According to LAK, YTe (Fm-3m, cubic) (constrained to the LaTe lattice) (remark: without LO-TO splitting) has a maximum zone-center phonon frequency (no LO-TO splitting) of 97 cm^-1.
At the PBE+D3(BJ) level, MgZnTe2 (P3m1) (+1.6% biaxial strain in the (0001) plane, other dimensions held) shows a calculated energy gap of 1.26 eV.
At the DFT-PBE level, ordered Sn$_{0.75}$Si$_{0.25}$C (P-43m, cubic) ((001) biaxial strain, ε$_∥$ = +2.4%, ε$_⊥$ = 0) shows a calculated energy gap of 1.27 eV.
At the DFT (LDA) level, CSi$_3$ (R-3m, rhombohedral) (remark: doubtful: differences from other cells or methods may come from unequal k-meshes, smearings or other settings) shows a minimum optical phonon frequency ω$_{min}$ at the Γ point (imaginary modes negative) of -70.58 cm^-1.
At the PBE+U level, Co$_2$ZnNb$_2$O$_8$ (C2/c, monoclinic) shows an average volume per atom of 12.9 Å^3/atom.
At the PBE+D3(BJ) level, ordered Al$_{1.5}$Ga$_{1.5}$N$_2$P (Amm2, orthorhombic) shows an average volume per atom of 14.0 Å^3/atom.
At the PBE+U level, CaMnF$_4$ (I4/mcm, tetragonal) shows a formation energy per atom of -3.58 eV atom⁻¹.
At the PET-OMAD-S (machine-learned potential) level, W$_2$MoGeSi$_5$ (Cm, monoclinic) shows a Voigt–Reuss–Hill shear modulus of 160.6 GPa, an aggregate Young's modulus Y (VRH) of 382.5 GPa, a Hill-averaged Poisson ratio of 0.191, a polycrystalline longitudinal elastic wave velocity v$_l$ of 6.767 km/s, an isotropic aggregate V$_S$ of 4.182 km/s and a Debye temperature Θ$_D$ from the average sound velocity of 575.3 K.